gaseous NiCl2(NHMe2)⁺, quartet, in loosely held pieces, cation of: dichloro(dimethylamine)nickel / ωB97X-D3(BJ) (remark: a ground state's spin is unsure) / Ni partial atomic charge (Hirshfeld) 0.49 e / partial charge per Cl atom (Hirshfeld) -0.17 e / Hirshfeld ρ$_s$(Ni) 1.67 / lowest integrated spin density on a single Cl atom (Hirshfeld partitioning) 0.14 / maximum Hirshfeld net spin (α − β) at any one chlorine centre 0.19
dissociation of gaseous TaF$_3$(OH) into TaF$_3$ and OH / B2GP-PLYP-D3(BJ)//ωB97X-D3(BJ) (remark: not checked against measurements) / D_0 4.74 eV